[PET-MAD-S 1.6+D3(BJ) (machine-learned potential)] tetragonal Cd4SSeTe2 (I-4, No. 82): bulk modulus = 46 GPa
[PET-OMat-S (machine-learned potential)] LiSmTe2 (R-3m): bulk modulus = 31 GPa
[EAM (force field)] tetragonal W8CoNi (P4/n, No. 85), 2/2 SL: bulk modulus = 229 GPa
[PBEsol] hexagonal ZrPdGa (P63/mmc, No. 194): bulk modulus = 146 GPa
[MACE-MPA-0 (machine-learned potential)] cubic WV4Al (F-43m, No. 216): bulk modulus = 190 GPa
[MACE-MPA-0 (machine-learned potential)] monoclinic HfZrNi2Si2Ge2 (Pm, No. 6), 2/2 SL: bulk modulus = 123 GPa
[PET-MAD-S 1.6 (machine-learned potential)] trigonal FrKAgAuTe2 (P3m1, No. 156), 1/1 SL: bulk modulus = 19 GPa
[PET-OMAD-S (machine-learned potential)] orthorhombic In4AlBP2Bi4 (C222, No. 21), 1/1 SL: bulk modulus = 49 GPa
[EAM (force field)] hexagonal Mg2NiAl (P63/mmc, No. 194): bulk modulus = 67 GPa
[SevenNet-l3i5 (machine-learned potential)] tetragonal CrHfCN (I-4m2, No. 119), 1/1 SL: bulk modulus = 206 GPa
[MACE-MPA-0 (machine-learned potential)] W2Pt2AlCu (P21/m), 2 + 2 superlattice: bulk modulus = 198 GPa
[MACE-MPA-0 (machine-learned potential)] orthorhombic LaSc3P4 (Cmmm, No. 65): bulk modulus = 89 GPa
[MACE-MPA-0 (machine-learned potential)] trigonal Sc2BiSb (P3m1, No. 156), 2/2 SL: bulk modulus = 61 GPa
[SevenNet-0 (machine-learned potential)] MoCr5 (Cmmm): bulk modulus = 195 GPa
[SevenNet-0 (machine-learned potential)] Ni3HgAlGa (Pmmm), 1 + 1 superlattice: bulk modulus = 121 GPa
[r2SCAN+D3(BJ)] rhombohedral NbSeS (R3m, No. 160), 1/1 SL: bulk modulus = 51 GPa